DFT results

low-density a-InGaZnO4 model with ρ = 5.53 g·cm⁻³, In atom (bonded to 5 O; to 4 O without the defect; 3.14 Å from the defect) at interstitial H (charge -1; as a hydroxyl; nearest metals In at 2.5 Å, Ga at 2.5 Å, Ga at 2.6 Å, Zn at 2.6 Å and In at 3.1 Å); HSE06 on r2SCAN geometries (remark: such values missed their lab check, which had only other elements; a learned potential made the glass; metals trap two of the electrons, and in HSE06 such forms are almost never as stable as charge +1; includes a lasting rearrangement of the glass); quadrupole coupling C_Q of ¹¹⁵In: -198 MHz
m-HfO2, interstitial Fe diffusion, path: the lowest for long-range travel, charge +3; GGA-PBEsol (remark: a change of spin could lower the barrier; a rival form or path lies close; the supercell may bias an open shell's anisotropy; not checked against measurements); slope of the migration barrier with tensile biaxial strain in the (001) plane: 13 meV/%; slope of the migration barrier with tensile strain under uniaxial stress along [100]: 30 meV/%
a-SiO2 with an OH site density of 4.1 sites/nm², RuO4 adsorbed, at a gas pressure of 10 Pa, in a 1.45 nm² simulation cell; transition-state theory on rev-vdW-DF2//r2SCAN+rVV10 (remark: not checked against measurements; one patch of a glass that a learned potential made; the slab has a lower form); log10 of the equilibrium fractional coverage by the intact molecule, ignoring reactions (250 °C): -7.3
loss of one N atom from adsorbed NCCN to the Ru(10-15) surface, leaving CCN* and N*; harmonic transition-state theory on rev-vdW-DF2 (remark: this method missed its lab check on barriers); log10 of the forward rate constant in s⁻¹ (200 °C): 4.0; log10 of the forward rate constant in s⁻¹ (300 °C): 5.7; log10 of the forward rate constant in s⁻¹ (400 °C): 6.9; log10 of the backward rate constant in s⁻¹ (300 °C, per site at unit coverages): -5.1
the reaction HCOOH* → CHOH* + O* on Mo(110) precovered with 5.3 Cl per nm², 1.12 nm² cell; r2SCAN+rVV10//rev-vdW-DF2 (remark: the same calculation in rev-vdW-DF2 missed its lab check on clean surfaces' barriers; the layer rearranges into a higher form than its reference, and a lower one may exist; the barrier may be too high, as the path starts above the reactants' lowest state); activation barrier from the adsorbed reactant: 0.40 eV
Cu1 Sn3 Zr5 (space group P63/mcm, hexagonal), r2SCAN-relaxed structure; HSE06; mean Fermi velocity: 3.31 ×10⁵ m/s
bare Si(111), with adatoms and rest atoms (2×2), surface Si atom (bonded to 3 Si, and to Hf of the adsorbate; 0.3 Å above the adsorbate-free surface's top heavy atom) beside reacted HfCl4 (split into Cl3Hf (on Si) and Cl (on Si)), adsorbed at an areal density of 0.65/nm²; r2SCAN on r2SCAN+rVV10 geometries (remark: the real surface's full reconstruction is left out; other products may be lower); Bader charge of Si (ground state): -0.06 e; Bader charge of Si (with the core hole, counting its charge): -0.75 e
SiMe3(NHSiMe3) adsorbed on β-Si3N4(0001) with 6.0 OH and 6.0 NH per nm², molecularly adsorbed at 0.67 per nm²; rev-vdW-DF2//r2SCAN+rVV10 (remark: not checked against measurements; the surface is metastable, as it has a lower form); adsorption energy (negative if bound): -0.77 eV
α-Al2O3, H(i)–Mg(Al) center, most favourable atomic arrangement for each defect charge; HSE06 (remark: not checked against measurements); relaxation volume (charge +2, Fermi level at the valence band top): 10.1 Å³; relaxation volume (charge +2, Fermi level at the conduction band bottom): 26.6 Å³
rutile SnO2 (space group P42/mnm, tetragonal), point defect Br(O), each chemical potential set to the energy per atom of the pure element; rev-vdW-DF2 with HSE06 band edges (remark: not converged with the cell's size; not checked against measurements); formation energy with Fermi level in mid gap: 4.24 eV; most stable charge with Fermi level in mid gap: 1 e
reaction of aqueous H3PO4 with Ga(OH)2(H2O)-OZn(OH)(H2O)2 (a model cluster for oxides of In, Ga, Zn or Sn, including IGZO and ITO) that breaks the Ga-O bond, 3 additional explicit water molecules, 1 M etchant, pathway in which the metal first binds the incoming group; PBE0-D3(BJ)/SMD//B3LYP-D4 (remark: this method missed its lab check; includes the metal's uptake of water; the metal may hold too few waters; forms with a further bridge, which can be much lower, were left out); Gibbs energy of the reactant complex relative to the separated reactants (25 °C): -41.9 kJ/mol; Gibbs energy of the first transition state relative to the separated reactants (Ga-O forms, 25 °C): -17.4 kJ/mol; Gibbs energy of the intermediate relative to the separated reactants (with the bond whole and a new group other than water on the metal, 25 °C): -60.2 kJ/mol; Gibbs energy of the second transition state relative to the separated reactants (Ga-O breaks, 25 °C): -11.1 kJ/mol; Gibbs energy of the product complex relative to the separated reactants (25 °C): -59.7 kJ/mol
encounter complex of RhCl(PF3) and SiH2Cl2 en route to the oxidative-addition product RhH(SiHCl2)Cl(PF3) in the gas phase, triplet spin state; PW6B95-D3(BJ)//ωB97X-D3(BJ) (remark: not checked against measurements); enthalpy at 298 K relative to the separated reactants: -47.9 kJ/mol
amorphous oxide with a metal composition of In:Ga:Zn = 2:2:1, Ga atom (neighbours O at 1.80, 1.85, 1.87 and 1.88 Å; nearest metal Zn at 3.02 Å), defect-free quenched configuration #7; r²SCAN (remark: not checked against measurements; a learned potential made the glass); initial-state Ga 1s binding-energy shift (relative to its element's mean in the defect-free film): -0.50 eV
reaction Ni(iPr-amd)2* → Ni(CH3CH(CH3)NC(CH3)NC(CH3)CH3)(iPr-amd)* + H* on Al/Ni-terminated NiAl(110) precovered with 2.4 CH3 per nm², 1.64 nm² cell, iPr-amd: N,N'-diisopropylacetamidinate; r2SCAN+rVV10//rev-vdW-DF2 (remark: the same calculation in rev-vdW-DF2 missed its lab check on clean surfaces' barriers; the surface itself rearranges); energy of the transition state relative to the gas-phase reactant: -1.06 eV
layered hexagonal (held flat) GaN with Gd on 8.33% of the cation sites, clamped to the wurtzite phase's (0001) plane at +2% biaxial strain, one quasi-random Ga44Gd4N48 cell; HSE06 on r2SCAN+rVV10 geometries (remark: not checked against measurements); energy relative to the wurtzite film: 429.4 meV per formula unit
LaF3 (0001), reaction La* + 3 F* + CH4(g) → La vacancy + LaF2(CH3)(g) + HF(g) at a top La atom (originally bonded to 9 F), simulation cell with a 1.33 nm² cross-section parallel to the surface; ωB97M-V//r2SCAN+rVV10 (remark: r2SCAN+rVV10 missed its lab check on which materials etch); overall reaction energy per atom removed: 9.34 eV
aqueous conversion of [FeF3(OH)(H2O)2]⁻ (distorted octahedral, sextet) to [FeF3(OH)]⁻ (tetrahedral, sextet), mass-balanced with liquid-phase water; r2SCAN-D4/SMD//B3LYP-D4 with no outer waters (remark: not checked against measurements); standard Gibbs energy change at 25 °C: -17.3 kJ/mol
α-Ga2O3, point defect F(O), charge state +1, free-carrier scattering neglected, defect concentration 1 × 10²⁰ cm⁻³; HSE06 (partly with r2SCAN force constants) + T-matrix and Boltzmann transport (remark: the same calculation in r2SCAN missed its lab check on dopants that give free carriers); mean phonon-defect scattering rate from the mass change alone (1.5 THz): 0.00040 ns⁻¹; mean phonon-defect scattering rate from the mass change alone (2 THz): 0.0012 ns⁻¹; mean phonon-defect scattering rate from the mass change alone (3 THz): 0.0055 ns⁻¹; mean phonon-defect scattering rate from the mass change alone (4 THz): 0.012 ns⁻¹; mean phonon-defect scattering rate from the mass change alone (6 THz): 0.011 ns⁻¹; mean phonon-defect scattering rate from the mass change alone (8 THz): 0.94 ns⁻¹
the gas-phase abstraction Al(C2H5)3 + OH → Al(C2H4)(C2H5)2 + H2O; PBE0-D3(BJ)//ωB97X-D3(BJ); reaction enthalpy at 298 K: -134.1 kJ/mol
gas-phase reaction WCl5 + cyclo[OSiH2OSiH2] → W(OSiH2OSiH2Cl)Cl4, second reactant: a molecular model of a siloxane ring of two Si; surface modeled: silica; ωB97M-V//ωB97X-D3(BJ) (remark: not checked against measurements; strong spin-orbit coupling is left out); reaction enthalpy at 298 K: -166.0 kJ/mol; Gibbs energy of reaction at 100 °C and 1 bar: -112.5 kJ/mol; Gibbs energy of reaction at 200 °C and 1 bar: -96.9 kJ/mol; Gibbs energy of reaction at 300 °C and 1 bar: -81.2 kJ/mol; Gibbs energy of reaction at 400 °C and 1 bar: -65.5 kJ/mol
bare, unpassivated (110) RuAl, C atom (in C4H9S; bonded to 2 H and 2 C; one of 2 alike) of reacted BuSH (split into C4H9S (on Ru) and H (on Ru)), adsorbed at an areal density of 1.00/nm²; PBEsol ΔSCF on r2SCAN+rVV10 geometries (remark: not checked against measurements; other products may be lower); core-level C 1s binding-energy shift (relative to C bonded to 2 H and 2 C in gaseous BuSH, 1.52 and 1.53 Å from its heavy neighbours, after adding the adsorbate-free surface's work function): -1.19 eV
HfZrO4 (space group Pc), La on Hf's site, polar orthorhombic phase, Hf and Zr in alternate (001) planes, charge 0, spin 1/2, about C1 symmetry, nucleus: Zr with 7 O at 2.03 to 2.27 Å, 2.27 Å from the atom with the most spin; HSE06 (remark: a lower, rearranged state exists; the defect's images may have set the spin's place); quadrupole coupling eQVzz/h of ⁹¹Zr: -33.6 MHz; field-gradient asymmetry η: 0.35; net spin on the atom (in its Voronoi cell): -0.004 electrons; net s spin on the atom (in its PAW sphere): -0.001 electrons; net d spin on the atom (in its PAW sphere): -0.004 electrons
wurtzite GaN (space group P63mc, hexagonal), point defect Cu(Ga), charge state -1, 1 unpaired electron; r²SCAN; on-site force constant of Cu (softest direction): 6.8 eV/Å²; on-site force constant of Cu (intermediate direction): 7.4 eV/Å²; on-site force constant of Cu (stiffest direction): 11.7 eV/Å²
N/Ni(100) with 4.2 N atoms nm⁻² adsorbed on the originally clean surface, removal of one surface atom as Ni(g), simulation cell with a 0.96 nm² cross-section parallel to the surface; rev-vdW-DF2//r2SCAN+rVV10 (remark: not checked against measurements; an upper bound; its electronic state is in doubt); removal energy (at the easiest site found, with any ligands taken from the surface): 5.83 eV
O-deficient, La-doped monoclinic Hf0.5Zr0.5O2 (P21/c), 6.25% of cation sites holding La and 1.56% of O sites empty for charge neutrality, in-plane cell vectors of the polar phase's (001) plane scaled by -3% biaxial strain, own orientation of lowest energy, one special quasi-random Hf15Zr15La2O63 cell; HSE06 on r2SCAN+rVV10 geometries (remark: not checked against measurements); highest filled level relative to the polar Pca21 film's (aligned at the anions): -0.02 eV; lowest empty level relative to the polar Pca21 film's (aligned at the anions): -0.17 eV